[DFT-r2SCAN] SeS3 (space group P21, monoclinic): G = 3 GPa, Young's modulus = 7 GPa